DFT results

According to vdW-DF2, S substituting for O (site 4 of 4) in Ba2V5O9 (P4/mmm) (1 in 18) (remark: doubtful: it includes the strain energy of another functional's geometry) has a substitution energy E<sub>sub</sub> of 4.58 eV.